Simulation summary

Formula & Case & Functional & Remark & Result \\
\hline
substitutional I at a top-layer Si site of the Si-terminated tetragonal WSi$_{2}$(112) surface & I shifts off the site during geometry optimization & r2SCAN+rVV10 on rescaled rev-vdW-DF2 geometries & the same calculation in rev-vdW-DF2 missed its lab check on pure metals & formation energy of substitutional I on the Si site relative to HI(g) − 1/2 H$_{2}$(g) and Si(s) -0.77 eV; segregation energy relative to the equivalent site 4.4 Å below the surface (negative if this site is favored) -5.35 eV \\
Ti in place of one Ta atom 4.0 Å below the Al-terminated Al3Ta(110) surface & - & r2SCAN+rVV10 on rescaled rev-vdW-DF2 geometries & the same calculation in rev-vdW-DF2 missed its lab check on pure metals & E$_{sub}$ (Ti replacing Ta, solid Ti and Ta as references) -0.25 eV \\
W in place of one Si atom in the top plane of the Si-terminated ZrSi2(021) surface & axes c < a < b & rev-vdW-DF2 & this method missed its lab check on pure metals & E$_{sub}$ (W replacing Si, solid W and Si as references) 3.45 eV; segregation energy relative to the equivalent site 5.6 Å below the surface (negative if this site is favored) 0.90 eV \\
W in place of one Ti atom 2.2 Å below the TiN(100) surface & - & r2SCAN+rVV10 on rescaled rev-vdW-DF2 geometries & the same calculation in rev-vdW-DF2 missed its lab check on pure metals & E$_{sub}$ (W replacing Ti, solid W and Ti as references) 3.74 eV; segregation energy relative to the equivalent site 4.2 Å below the surface (negative if this site is favored) -0.20 eV \\
Al/Ir-terminated (110) face of IrAl with one sulfur atom substituted at a top-layer aluminum site & S shifts off the site during geometry optimization & r2SCAN+rVV10 on rescaled rev-vdW-DF2 geometries & the same calculation in rev-vdW-DF2 missed its lab check on pure metals & reaction energy for substituting S for Al, consuming H$_{2}$S(g) and releasing H$_{2}$(g) and Al(s) 1.36 eV; segregation energy relative to the equivalent site 4.4 Å below the surface (negative if this site is favored) -3.50 eV \\
Ag substituting for Ru in amorphous Ru$_{50}$Ta$_{50}$ & averaged over the different sites & RPBE on r2SCAN geometries & not checked against measurements; a learned potential made the glass; only 2 sites gave a value & substitutional energy with respect to bulk silver and bulk ruthenium 1.43 eV \\
O in place of one Si atom in the top plane of the Si/Ti-terminated Ti5Si3(0001) surface & - & rev-vdW-DF2 & this method missed its lab check on pure metals; metastable, as the impurity lies lower away from the site & reaction energy for substituting O for Si, consuming H$_{2}$O(g) and releasing H$_{2}$(g) and Si(s) -1.32 eV; segregation energy relative to the equivalent site 5.1 Å below the surface (negative if this site is favored) -2.56 eV \\
substitutional Mo at a site 2.5 Å below the Cu(110) surface & - & RPBE on rescaled rev-vdW-DF2 geometries & the same calculation in rev-vdW-DF2 missed its lab check on pure metals & E$_{sub}$ (Mo replacing Cu, solid Mo and Cu as references) 1.69 eV; segregation energy relative to the equivalent site 3.7 Å below the surface (negative if this site is favored) -0.03 eV \\